Within HSEsol+SOC, monoclinic RhBi2 (010) (6.8 Å slab) (remark: doubtful: this k-mesh is coarse for a metal) is found to have an electron affinity χ of 4.09 eV. Within r²SCAN+rVV10, a neutral Nb vacancy defect (Vac_Nb) in TiTaNb2Co8 (space group P-4m2) (24-atom cell, chemical potentials of the pure elements) (remark: doubtful: it includes the strain energy of another functional's geometry) is found to have a formation energy E_f of 2.47 eV. InGeO3 (space group P-31m) was studied in DFT-LDA, where its computed width of the largest electronic gap close to E_F equals 1.204 eV and its computed E_gap (HOMO-LUMO) equals 1.204 eV. Pb3S2Se (space group C2/c) was studied in r2SCAN meta-GGA, where its closest atom–atom distance equals 2.956 Å. Within HSE06+D3(BJ), Sb2AsSe2 (space group C2/m) (remark: doubtful: it includes the strain energy of another functional's geometry) is found to have an enthalpy of formation of -0.18 eV atom⁻¹. The (001) surface of Co2PtNi8 (space group C2/m) (5.4 Å film) was studied in PBEsol+DMFT, where its computed bandgap equals 0.00 eV. Within HSE06 hybrid DFT, Fe on the Cu site (Fe_Cu) in SrCu2O2 (space group I4_1/amd) (on 1 of 12 sublattice sites) is found to have a substitutional energy of -0.15 eV. ScHfRuCo (110) (space group P4mm) (4.5 Å slab) was studied in GGA-PBEsol, where its avg. NN distance r_NN equals 2.499 Å, its film thickness measured between the outermost atomic centers equals 2.287 Å and its closest atom–atom distance equals 2.447 Å. Within GGA-PBEsol, La2Ni2Sn (space group P4/mbm) is found to have a C33 of 108.5 GPa, a C44 of 42.54 GPa, an isotropic Poisson ratio (VRH) of 0.326, a longitudinal wave speed c_L in a polycrystal of 3.903 km/s, a transverse wave speed c_T in a polycrystalline solid of 1.983 km/s and a Debye temperature from elastic constants of 237.9 K. Within GGA-PBEsol, phi-AgIn2 (space group I4/mcm) is found to have a bulk elastic modulus of 66 GPa. RhAg3Zn4 (110) (space group P4/mmm) (4.3 Å slab) was studied in r²SCAN+D3(BJ)-ATM (remark: doubtful: it includes the strain energy of another functional's geometry), where its surface energy per unit area equals 1.34 J/m2. Within HSE06+D3, a sheet of NbSeSI2 (space group P-1) (1 layer) is found to have a cleavage energy of 0.18 J/m2. A thin (0001)-oriented layer of CoNi3Cu2 (about 12 Å thick, with ruthenium in place of the outermost nickel) was studied in HSE06 hybrid DFT (remark: doubtful: the run may have ended in a false, metastable or unconverged electronic or spin state), where its workfunction equals 5.84 eV. Mg5Pd4Ni (space group P4/mmm) was studied in BEEF-vdW (remark: doubtful: it includes the strain energy of another functional's geometry), where its enthalpy of formation equals -0.60 eV atom⁻¹. Within r2SCAN meta-GGA, ordered MgIn0.75Ga0.25 (space group P4/mmm) is found to have an enthalpy of formation of -0.13 eV atom⁻¹. A sheet of CaI2 (space group R-3m) (4 layers) was studied in HSE06+D3, where its E_vac − E_VBM equals 7.32 eV. Within HSE06 hybrid DFT, CaZnO2 (001) (space group Pnma) (10.7 Å slab) is found to have an electron affinity χ of 3.52 eV. Ca3Cu6As3Sb2P (space group P31m) was studied in MACE-MPA-0 (machine-learned potential), where its enthalpy of formation equals -0.40 eV atom⁻¹. Within r2SCAN meta-GGA, NiCuSn6 (space group R-3) is found to have a unit-cell parameter a of 6.236 Å and a unit-cell edge length c of 16.38 Å. In on the Zr site (In_Zr) in ordered Zr0.5Ti0.5Te2 (space group P2/m) (on 1 of 4 sublattice sites) was studied in r²SCAN+rVV10, where its DOS within ~0.4 eV of E_F equals 0.360 states/eV per atom. Hf substituting for Zr (15-fold site) in Zr2CoGe2 (space group C2/m) (8.33% Hf) was studied in r2SCAN meta-GGA (remark: doubtful: the cells may differ in a second way, such as a distortion that only some of them made, so their differences needn't come from the stated change), where its unit-cell parameter a equals 9.899 Å, its unit-cell edge length c equals 9.634 Å and its average bond length at the dopant site (15 nearest neighbors) equals 3.025 Å. Within HISS, VRuTe3 (space group R-3) is found to have a DOS within ~0.4 eV of E_F of 0.447 states/eV per atom, a spin polarization P close to the Fermi level of 7.35 % and a largest on-site spin moment of 2.720 μ_B. Within PBEsol+DMFT, Ti on the Pt site (Ti_Pt) in L12 Fe3Pt (space group Pm-3m) (on 1 of 8 sublattice sites) is found to have a largest local d moment surviving at long times in the paramagnet of 2.211 μ_B and a max. d-shell μ_inst of 2.609 μ_B. Within GGA-PBEsol, FrCuO2 (100) (space group Cmcm) (8.2 Å slab) is found to have a computed bandgap of 0.54 eV. Nb substituting for Sn in rock-salt SnSe (space group Fm-3m) (6.25% Nb) was studied in LAK, where its total magnetic moment per cell equals 3 μ_B and its largest on-site spin moment equals 2.087 μ_B. Within MS0, NiAl5 (10-10) (space group P-3m1) (7.3 Å slab) is found to have a DOS within ~0.2 eV of E_F of 0.474 states/eV per atom. The (001) surface of Li2AuSn2 (space group I41/amd) (19.6 Å film) was studied in BEEF-vdW, where its computed bandgap equals 0.00 eV. Co on the Cu site (Co_Cu) (site 2 of 2) in MgCu2Zn10 (space group P-1) (on 1 of 4 sublattice sites) was studied in HSE06 hybrid DFT, where its DOS within ~0.4 eV of E_F equals 0.244 states/eV per atom. In on the Ge site (In_Ge) in post-perovskite MgGeO3 (with 16.7% indium) was studied in r2SCAN meta-GGA, where its unit-cell parameter a equals 2.870 Å, its b-axis lattice constant equals 9.417 Å, its unit-cell edge length c equals 7.038 Å, its average bond length at the dopant site (6 nearest neighbors) equals 2.124 Å and its lattice volume change on a per-atom basis equals 4.539 %. In4GaTe3Se2 (11-20) (space group R-3m) (4.2 Å slab) was studied in r2SCAN meta-GGA, where its avg. NN distance r_NN equals 2.753 Å, its film thickness measured between the outermost atomic centers equals 2.799 Å and its closest atom–atom distance equals 2.647 Å. Ir3RhAl4 (space group I4/mmm) was studied in PBEsol+DMFT, where its largest local d moment surviving at long times in the paramagnet equals 0.082 μ_B, its max. d-shell μ_inst equals 1.121 μ_B and its quasiparticle mass enhancement equals 1.036. O on the F site (O_F) in elpasolite-type K2LiFeF6 (on 1 of 24 sublattice sites) was studied in GGA-PBEsol, where its total magnetic moment per cell equals 19 μ_B and its largest on-site spin moment equals 4.026 μ_B.